KAgInCl6 (space group C2), (100) surface, 10.4 Å film
functional: PBEsol
E_surf: 0.1 J/m^2

LiFeW2O8 (lithium iron tungsten oxide) (space group No. 15), neutral tungsten vacancy, 48-atom supercell
functional: r²SCAN
remark: not the ground state
mean radial shift ⟨Δr⟩ of the defect's first neighbours (negative if inward): 0.239 Å
maximum displacement of a host atom from its unrelaxed position: 0.386 Å